* Bi2Te3 in C2/m, Sb on Te's site, site 4i at 0.43 0 0.14, in the growth that favours it most: r2SCAN+rVV10 with HSE06 band edges formation energy with Fermi level at valence band top (charge +1) 0.44 eV, formation energy with Fermi level at valence band top (charge 0) 0.97 eV
* ZnInGaO4 in R3m, Au on In's site, in the growth that favours it most: r2SCAN with HSE06 band edges formation energy with Fermi level at valence band top (charge +2) -0.59 eV, formation energy with Fermi level at valence band top (charge +1) 0.70 eV, formation energy with Fermi level at valence band top (charge 0) 2.43 eV, formation energy with Fermi level at valence band top (charge -1) 5.25 eV, formation energy with Fermi level at valence band top (charge -2) 8.77 eV
* BaGaSnH in P3m1, Mg on the Ga site (MgGa), Δμ from equilibrium with the host's decomposition products: r2SCAN with HSE06 band edges formation energy with Fermi level at valence band top (charge +1) 1.21 eV, formation energy with Fermi level at valence band top (charge 0) 0.71 eV, formation energy with Fermi level at valence band top (charge -1) 0.72 eV
* PbAs2O6 in P-31m, F on O's site, in the growth that favours it most: r2SCAN with HSE06 band edges formation energy with Fermi level at valence band top (charge +1) -1.02 eV, formation energy with Fermi level at valence band top (charge 0) 2.01 eV, formation energy with Fermi level at valence band top (charge -1) 4.51 eV
* Zn3TeS2 in Cc, Te vacancy (VTe), optimal growth conditions for forming the defect: r2SCAN with HSE06 band edges formation energy with Fermi level at valence band top (charge +2) -0.36 eV, formation energy with Fermi level at valence band top (charge +1) 1.30 eV, formation energy with Fermi level at valence band top (charge 0) 2.10 eV
* ordered Ga0.75Al0.25P in P-43m, interstitial H atom (H(i)), optimal growth conditions for forming the defect: r2SCAN with HSE06 band edges formation energy with Fermi level at valence band top (charge +1) 1.02 eV, formation energy with Fermi level at valence band top (charge 0) 2.83 eV, formation energy with Fermi level at valence band top (charge -1) 3.62 eV
* TeOF2 in P2_1, F vacancy (VF), Wyck. 2a, frac. coords. 0.14 0.82 0.75, most defect-favoring growth limit: r2SCAN+rVV10 with HSE06 band edges (remark: further charges may be stable) formation energy with Fermi level at valence band top (charge +1) -2.55 eV
* GeSiS4 in I-4, interstitial Ge, in the growth that favours it most: r2SCAN with HSE06 band edges (remark: further charges may be stable) formation energy with Fermi level at valence band top (charge +4) -1.50 eV, formation energy with Fermi level at valence band top (charge +3) -1.58 eV, formation energy with Fermi level at valence band top (charge +2) -1.65 eV, formation energy with Fermi level at valence band top (charge +1) 0.72 eV, formation energy with Fermi level at valence band top (charge 0) 2.25 eV, formation energy with Fermi level at valence band top (charge -1) 5.07 eV
* Cs3LiTi7O16 in P1, Mg on the Li site (MgLi), optimal growth conditions for forming the defect: r2SCAN with HSE06 band edges (remark: further charges may be stable) formation energy with Fermi level at valence band top (charge +1) -4.60 eV
* SrY2Si3O10 in P-1, P on Si's site, site 2i at 0.38 0.76 0.63, in the growth that favours it most: r2SCAN with HSE06 band edges (remark: further charges may be stable) formation energy with Fermi level at valence band top (charge +1) -3.39 eV, formation energy with Fermi level at valence band top (charge -1) 7.08 eV
* Na2Se3 in Pnma, I on the Se site (ISe), 4c position, (x, y, z) = (0.02, 0.25, 0.65), growth chemical potentials minimizing the defect's E_form: r2SCAN with HSE06 band edges (remark: further charges may be stable) formation energy with Fermi level at valence band top (charge +1) 0.68 eV, formation energy with Fermi level at valence band top (charge 0) 1.23 eV, formation energy with Fermi level at valence band top (charge -1) 1.66 eV
* Sr(NO3)2 in Pa-3, O vacancy (VO), Δμ from equilibrium with the host's decomposition products: r2SCAN with HSE06 band edges formation energy with Fermi level at valence band top (charge +1) -0.56 eV, formation energy with Fermi level at valence band top (charge 0) 0.86 eV, formation energy with Fermi level at valence band top (charge -1) 6.79 eV
* ordered Cd0.5Zn0.5Te in P-4m2, Li on the Cd site (LiCd), optimal growth conditions for forming the defect: r2SCAN+rVV10 with HSE06 band edges formation energy with Fermi level at valence band top (charge +1) 1.35 eV, formation energy with Fermi level at valence band top (charge 0) 0.82 eV, formation energy with Fermi level at valence band top (charge -1) 0.89 eV
* B4C in Cm, Si on C's site, site 2a at 0.2 0 0.99, in the growth that favours it most: r2SCAN with HSE06 band edges formation energy with Fermi level at valence band top (charge 0) 0.97 eV, formation energy with Fermi level at valence band top (charge -1) 4.83 eV, formation energy with Fermi level at valence band top (charge -2) 8.74 eV
* wurtzite-stannite Ag2HgSnSe4, Al on the Sn site (AlSn), optimal growth conditions for forming the defect: r2SCAN+rVV10 with HSE06 band edges (remark: further charges may be stable) formation energy with Fermi level at valence band top (charge +1) 1.13 eV, formation energy with Fermi level at valence band top (charge -1) 0.64 eV
* cinnabar (HgS) in P3_221, Hg vacancy (VHg), optimal growth conditions for forming the defect: r2SCAN+rVV10 with HSE06 band edges formation energy with Fermi level at valence band top (charge +2) 0.07 eV, formation energy with Fermi level at valence band top (charge +1) 1.34 eV, formation energy with Fermi level at valence band top (charge 0) 1.77 eV, formation energy with Fermi level at valence band top (charge -2) 3.60 eV
* CsAsSe2 in Pbca, Ge on the As site (GeAs), optimal growth conditions for forming the defect: r2SCAN+rVV10 with HSE06 band edges formation energy with Fermi level at valence band top (charge +1) 0.86 eV, formation energy with Fermi level at valence band top (charge 0) 0.90 eV, formation energy with Fermi level at valence band top (charge -1) 1.84 eV
* ordered Ga0.25Al0.75N in Pm, Fe on the Ga site (FeGa), optimal growth conditions for forming the defect: r2SCAN with HSE06 band edges formation energy with Fermi level at valence band top (charge +3) 0.21 eV, formation energy with Fermi level at valence band top (charge +2) 0.10 eV, formation energy with Fermi level at valence band top (charge +1) 0.42 eV, formation energy with Fermi level at valence band top (charge 0) 1.39 eV, formation energy with Fermi level at valence band top (charge -1) 5.04 eV, formation energy with Fermi level at valence band top (charge -2) 10.56 eV
* Ba2GeSb4S10 in P42/mbc, Al on Ge's site, in the growth that favours it most: r2SCAN+rVV10 with HSE06 band edges formation energy with Fermi level at valence band top (charge +1) 1.39 eV, formation energy with Fermi level at valence band top (charge 0) 1.07 eV, formation energy with Fermi level at valence band top (charge -1) 1.10 eV
* Ca3SiO in Imma, Ca vacancy (VCa), at (0.25, 0.52, 0.25), Wyckoff 8g, synthesis conditions most conducive to this defect: r2SCAN with HSE06 band edges formation energy with Fermi level at valence band top (charge 0) 1.45 eV, formation energy with Fermi level at valence band top (charge -1) 1.45 eV, formation energy with Fermi level at valence band top (charge -2) 1.46 eV
* Sm2O2(CN2) in P-3m1, native N interstitial (N(i)), optimal growth conditions for forming the defect: r2SCAN with HSE06 band edges (remark: further charges may be stable) formation energy with Fermi level at valence band top (charge -3) 13.89 eV
* chalcopyrite BeSiN2 in I-42d, Li on Be's site, in the growth that favours it most: r2SCAN with HSE06 band edges (remark: further charges may be stable) formation energy with Fermi level at valence band top (charge 0) 2.71 eV, formation energy with Fermi level at valence band top (charge -1) 4.06 eV
* SbPS4 in P-1, Mg on the Sb site (MgSb), 2i site, fractional coordinates 0.14, 0.98, 0.34, growth regime where this defect forms most readily: r2SCAN+rVV10 with HSE06 band edges (remark: further charges may be stable) formation energy with Fermi level at valence band top (charge +1) 0.64 eV, formation energy with Fermi level at valence band top (charge -1) 1.74 eV
* alpha-NdB3O6, Cl on the O site (ClO), Wyckoff position 8f (0.2, 0.41, 0.5), at the chemical potential limit most favorable to the defect: r2SCAN with HSE06 band edges formation energy with Fermi level at valence band top (charge +1) -1.76 eV, formation energy with Fermi level at valence band top (charge 0) 3.82 eV, formation energy with Fermi level at valence band top (charge -1) 8.21 eV